First-principles data

Compound  Symmetry  System  Functional  Remark  Result
PdZn3N  Pm-3m  -  PBEsol  -  DOS within ~0.2 eV of E_F 0.377 states/eV per atom; modulus of rigidity (Hill average) 31.64 GPa; VRH-averaged elastic modulus E 87.92 GPa; elastic stiffness coefficient c11 168.0 GPa; elastic stiffness coefficient c12 115.0 GPa; elastic stiffness coefficient c44 35.61 GPa
macedonite (lead(II) titanate)  -  -  N12-SX  -  computed min. direct gap 4.219 eV
HfIn2Zn  I-4m2  -  PBEsol  -  incompressibility 92 GPa
Cu3O  P-31m  -  PBEsol  without LO-TO splitting  ω_max(Γ) 428 cm⁻¹
molybdenum hemicarbide (Mo2C)  P-3m1  -  revTPSS  -  DOS within ~0.2 eV of E_F 0.490 states/eV per atom; average Fermi velocity 6.211 10⁵ m/s
copper tantalum nitride (CuTaN2)  R-3m  -  PBEsol  doubtful: the gap is so narrow that the bands may be inverted  conduction-band effective mass 0.24 mₑ
Co2Sn3  P-3m1  -  LDA  -  heat of formation 0.08 eV atom⁻¹
Al3InTe4  I-42m  -  PET-OMat-S (machine-learned potential)  -  volume 29.5 A^3/atom
TaAgPtNi  I-4m2  -  PBEsol  -  DOS within ~0.2 eV of E_F 0.797 states/eV per atom; average Fermi velocity 2.530 10⁵ m/s; modulus of rigidity (Hill average) 71.72 GPa; VRH-averaged elastic modulus E 195.0 GPa; elastic stiffness coefficient c11 276.8 GPa; elastic stiffness coefficient c12 222.9 GPa
Cu2BiAlOSe3  P1  -  SevenNet-0 (machine-learned potential)  -  modulus of rigidity (Hill average) 16.55 GPa; VRH-averaged elastic modulus E 44.76 GPa; Hill-averaged Poisson ratio 0.352; isotropic aggregate V_P 3.424 km s⁻¹; polycrystalline transverse sound velocity 1.635 km s⁻¹; elastic-constant Debye temperature T_D 199.5 K
Zr2Ti2SnSb  I4mm  -  r2SCAN  without LO-TO splitting  ω_max(Γ) 297 cm⁻¹
ZnAg2SiTe4  I-42m  -  EV93  -  computed energy band gap 0.51 eV
BeHg3S4  I-42m  -  PBEsol  -  elastic stiffness coefficient c13 58.69 GPa; elastic stiffness coefficient c33 85.22 GPa; elastic stiffness coefficient c44 31.05 GPa; Hill-averaged Poisson ratio 0.348; isotropic aggregate V_P 3.762 km s⁻¹; polycrystalline transverse sound velocity 1.815 km s⁻¹
Sr2PtAl  Amm2  -  HSE06  -  heat of formation -0.64 eV atom⁻¹
MgHgS2  I-42d  -  HSE06  -  heat of formation -0.88 eV atom⁻¹
HfSiC2  P3m1  uniaxial strain ε = -0.5% along [0001]  r2SCAN  -  volume 13.1 A^3/atom